DFT-HSE06 predicts that monoclinic MoNb₂TaC₄ [Cm, No. 8] has a volume of 10.8 Å³ per atom.
r2SCAN+D3(BJ) gives V2CAs2 [R-3m] (+0.75% biaxial strain in the (0001) plane) a lattice constant a of 2.991 Å, a lattice constant c of 28.48 Å, a density of 5.955 g/cm³, a mean distance to the nearest neighbour of 2.257 Å, a shortest distance from As to its first shell of neighbours of 2.579 Å and a longest distance from As to its first shell of neighbours of 2.579 Å.
BEEF-vdW gives orthorhombic W₁₂MoNb₂Ta [Fmmm, No. 69] a density of states within about 0.4 eV of the Fermi level of 0.434 states/eV per atom.
PBEsol+DMFT predicts that tetragonal Pd₅MnSi [P4/mmm, No. 123] has a largest lasting moment of a d shell in the paramagnet of 4.120 μB and a largest instantaneous moment of a d shell of 4.200 μB.
DFT (LDA) gives cubic IrReMoGe [F-43m, No. 216] an elastic constant C44 of 25.52 GPa and a Poisson's ratio (Hill average) of 0.480.
vdW-DF2 predicts that trigonal Hg₂TlKSb₂ [P-3m1, No. 164] has an elastic constant C44 of 8.05 GPa, a Poisson's ratio (Hill average) of 0.286, a longitudinal speed of sound in a polycrystal of 2.152 km/s, a transverse speed of sound in a polycrystal of 1.179 km/s and an elastic Debye temperature of 116.5 K.
vdW-DF2 gives cubic Co₆WTi [Fm-3m, No. 225] a bulk modulus of 212 GPa.
DFT-HSE06 gives monoclinic MoHfSe₃Te [Pm, No. 6] a density of states within about 0.4 eV of the Fermi level of 0.228 states/eV per atom, a spin polarisation near the Fermi level of 70.20 % and a largest spin moment on one atom of 1.961 μB.
DFT (LDA) gives FeSi [P63/mmc] (started as NiAs type) (remark: doubtful) a volume of 10.8 Å³ per atom.
DFT-HSE06 predicts that orthorhombic SnCdCs₂TeSe₃ [Cmm2, No. 35] has an energy of formation of -0.90 eV per atom.
DFT-r2SCAN predicts that Sr5Ga5Sn [P-6m2] has an energy of formation of -0.57 eV per atom.
DFT-r2SCAN predicts that L12 Co₃Nb (ε_[001] = +1.6%, uniaxial) has a density of states within about 0.2 eV of the Fermi level of 0.781 states/eV per atom, a mean Fermi velocity of 2.908 10⁵ m/s, an energy relative to the unstrained cell of 2.474 meV/atom and a uniaxial stress, positive in tension of 4.469 GPa.